First-principles data

hexagonal Zr5Pb3Sb (zirconium lead antimonide) in #193, (0001) surface, half a layer of Zr2Sb termination above Zr3Pb3 by r²SCAN => tensile surface stress averaged over directions 1.1 N/m
trigonal Ni3Si2O5(OH)4 (1:1 nickel phyllosilicate) in #157 by r2SCAN+U+rVV10 => volume 9.7 Å³ per atom
TiFeRhAl in F-43m, B on Al's site, in the growth that favours it most by r2SCAN with HSE06 band edges => formation energy with Fermi level in mid gap 3.17 eV
rock-salt magnesium monoxide, manganese substituting for magnesium, at the allowed chemical potentials that minimize its formation energy by r2SCAN with HSE06 band edges => formation energy with Fermi level in mid gap 0.20 eV
α-BaZn2As2, lithium substituting for zinc, 4c position, (x, y, z) = (0.1, 0.25, 0.05), growth chemical potentials minimizing the defect's E_form by r2SCAN with HSE06 band edges => formation energy with Fermi level at valence band top (charge 0) 0.04 eV, formation energy with Fermi level at valence band top (charge -1) 0.05 eV
monoclinic Sr2AlGeP in #11, (100) surface, SrP termination above Sr by r2SCAN+rVV10 => surface energy 0.50 J/m²
Cu3VSeS3 in R3m, (10-11) surface, ending in half a plane of Cu over 2 S, from the bulk band edges by HSE => electron affinity 3.00 eV
rhombohedral Sr4RuO6 (strontium ruthenium oxide) in #167, (10-11) surface, O termination above 2 Sr, from the bulk band edges by HSE => electron affinity 0.79 eV
trigonal ordered ZnSe0.5S0.5 in #156, nitrogen substituting for sulfur by r2SCAN with HSE06 band edges => transition level above valence band (0/-1) 0.13 eV, transition level below conduction band (0/-1) 2.53 eV
orthorhombic Fe5Ga intermetallic in #65, neutral iron vacancy, Wyckoff 2a, (x, y, z) = (0, 0, 0), Fe-rich chemical potentials by r²SCAN => defect formation energy 0.96 eV
monoclinic ordered In0.75Ga0.25N in #8, gallium vacancy by HSE => transition level above valence band (+3/+1) 0.64 eV, transition level below conduction band (+3/+1) 0.38 eV, transition level above valence band (+1/0) 1.02 eV, transition level below conduction band (+1/0) 0.00 eV
tetragonal Ba4Bi2O (barium bismuth oxide) in #107, oxygen vacancy by r2SCAN+rVV10 with HSE06 band edges (remark: further charges may be stable) => unpaired electrons (charge +2) 0.00, unpaired electrons (charge +1) 1
monoclinic TiSnO3 (titanium tin oxide) in #11, niobium substituting for titanium by r2SCAN+rVV10 with HSE06 band edges => transition level above valence band (0/-1) 2.58 eV, transition level below conduction band (0/-1) 0.50 eV
hexagonal Zr3Ti2Ga3 intermetallic in #193, (10-11) surface, half a layer of Zr termination above TiGa, ZrGa, TiGa and 2 Zr by r²SCAN => tensile surface stress averaged over directions 1.0 N/m
tetragonal Al2MoO6 (aluminum molybdenum oxide) in #136, samarium substituting for molybdenum by r2SCAN with HSE06 band edges (remark: further charges may be stable; 4f levels left out) => transition level above valence band (-2/-3) 1.10 eV, transition level below conduction band (-2/-3) 1.11 eV
triclinic In3AsSe6 in #2, tin substituting for arsenic by r2SCAN+rVV10 with HSE06 band edges => emission width at 300 K (hole capture at charge -1) 0.30 eV